Calculated properties

PBEsol predicts that Pd$_3$Pt$_3$Cu$_4$ (P2/m, #10) (1 + 1 superlattice) has an energy of formation of -0.05 eV per atom.
PBEsol predicts that Rh$_2$PtTi$_2$Al$_2$ (R3m, #160) (1 + 1 superlattice) has an energy of formation of -0.90 eV per atom.
PBEsol predicts that AmOBr (P4/nmm) has an energy of formation of -2.68 eV per atom. Experiment gives it a formation enthalpy of -887 kJ/mol (298 K).
HSE06 gives NaCuMnTe2 (P3m1) an energy of formation of -0.69 eV per atom.
PBEsol gives MgY$_3$C (Pm$\bar{3}$m, #221) an energy of formation of -0.23 eV per atom.
SevenNet-l3i5 (machine-learned potential) predicts that HfTiIr$_2$ (P4/mmm, #123) (1 + 1 superlattice) has an energy of formation of -0.89 eV per atom.
PBEsol gives TaNbPd$_2$ (Pmma, #51) (1 + 1 superlattice) an energy of formation of -0.33 eV per atom.
MACE-MPA-0 (machine-learned potential) gives Ta$_4$WRu (P4/mmm, #123) an energy of formation of -0.22 eV per atom.
PBEsol predicts that LaCuZn2Si (Imm2) has an energy of formation of -0.45 eV per atom.
LDA predicts that ZnSiSbAs (I212121) (1 + 1 superlattice) (remark: doubtful: it includes the strain energy of another functional's geometry) has an energy of formation of -0.02 eV per atom.
HSE06+D3(BJ) predicts that HfZrTi$_2$Te$_8$ (P2/m, #10) (1 + 1 superlattice) (remark: doubtful: it includes the strain energy of another functional's geometry) has an energy of formation of -0.88 eV per atom.
PBEsol gives HfPtCo$_2$Ni$_2$ (Imm2, #44) (1 + 1 superlattice) an energy of formation of -0.43 eV per atom.
r2SCAN gives MgPt$_2$In (P4/mmm, #123) an energy of formation of -0.75 eV per atom.
r2SCAN gives LaRhPdBiAs (P4/nmm, #129) an energy of formation of -0.92 eV per atom.
WC predicts that Sc$_2$GeTe (R$\bar{3}$m, #166) (remark: doubtful: it includes the strain energy of another functional's geometry) has an energy of formation of -1.10 eV per atom.
r2SCAN gives Cu$_2$C$_2$N$_2$SeS (P3m1, #156) (2 + 2 superlattice) an energy of formation of 0.15 eV per atom.
r2SCAN+rVV10 predicts that A15 Cr$_3$Ge has an energy of formation of 0.05 eV per atom.
r2SCAN+rVV10 gives Au$_6$CuPdIn$_2$ (P3m1, #156) (1 + 1 superlattice) (remark: doubtful: it includes the strain energy of another functional's geometry) an energy of formation of -0.05 eV per atom.
r2SCAN predicts that MnCoN2 (P-4m2) (1 + 1 superlattice) (remark: doubtful) has an energy of formation of -0.16 eV per atom.
SCAN predicts that HfTiAg$_2$ (P4mm, #99) (1 + 1 superlattice) (remark: doubtful: it includes the strain energy of another functional's geometry) has an energy of formation of -0.08 eV per atom.
r2SCAN predicts that Hf$_2$Pd$_2$Ni$_2$ZnGa (P$\bar{4}$m2, #115) (2 + 2 superlattice) has an energy of formation of -0.58 eV per atom.
PET-OMat-S (machine-learned potential) gives Ir$_2$NiPtCu$_6$ (Pm, #6) an energy of formation of 0.00 eV per atom.
HSE06 gives Mg$_2$ZrTiO$_6$ (R3, #146) (1 + 1 superlattice) an energy of formation of -3.19 eV per atom.
PET-OMat-S (machine-learned potential) predicts that LaCoGe$_3$ (I4mm, #107) has an energy of formation of -0.62 eV per atom.